Formula & Space group & Case & Functional & Result & measured \\
\hline
GeNi$_{2}$Si & Pmn2$_{1}$ & +2% equibiaxial strain in (001) & PBEsol & average volume per atom 12.7 Å³ per atom & - \\
I$_{2}$Li$_{4}$Se$_{2}$Sr & P4/mmm & uniaxial strain ε = -1% along [110] & mBJ & calculated band gap E$_{g}$ 2.91 eV & - \\
GeO$_{2}$Sn & Cmc2$_{1}$ & pressurized to 4.5 GPa & rev-vdW-DF2 & first-shell Sn bond distance (max.) 2.410 Å; volumetric change -10.59 % & - \\
O$_{6}$Pb$_{2}$ScTa & Pmm2 & - & LDA & calculated band gap E$_{g}$ 2.50 eV & - \\
GeO$_{6}$SiTi & P2 & uniaxial strain ε = -3.6% along [001] & PBEsol & calculated band gap E$_{g}$ 4.23 eV & - \\
dimagnesium titanate & P$\bar{3}$m1 & constrained to the Mg$_{2}$SiO$_{4}$ lattice & PBE0 & calculated E$_{g}$^dir 6.943 eV & - \\
Li$_{2}$NbO$_{6}$Ta & R$\bar{3}$ & -0.8% equibiaxial strain in (0001) & HSE06@PBE & calculated band gap E$_{g}$ 4.84 eV & - \\
Pt & Fm-3m & - & revTPSS & K$_{0}$ 291 GPa & bulk modulus = 278 GPa (compressibility) \\
AgLiTa2S6 & Cmmm & at 6 GPa & r2SCAN & average volume per atom 18.8 Å³ per atom & - \\
Cs$_{2}$HgO$_{2}$ & I4/mmm & - & PBEsol & calculated band gap E$_{g}$ 2.04 eV & - \\
Sb2Te3 & Pnma & - & LDA & conduction-band effective mass 0.20 mₑ & - \\
Nb$_{2}$SeTe$_{3}$ & - & freestanding sheet, uniaxial Δa/a$_{0}$ = -0.8%, with a the shortest lattice vector & WC & calculated band gap E$_{g}$ 0.00 eV & - \\
AsCa$_{2}$H$_{3}$O$_{6}$ & P$\bar{6}$2m & - & HSE06@PBE & calculated band gap E$_{g}$ 2.89 eV & - \\
pentafluorophosphorane & I4/m & - & LDA & calculated E$_{g}$^dir 5.832 eV & - \\
GeInGaSe4 & I-4m2 & - & PET-OMat-S (machine-learned potential) & lowest optical phonon frequency at Γ (imaginary shown as negative) -108.8 cm^-1 & - \\
CrMoTe$_{6}$ & Fm$\bar{3}$m & - & PET-OMat-S (machine-learned potential) & average volume per atom 38.3 Å³ per atom & - \\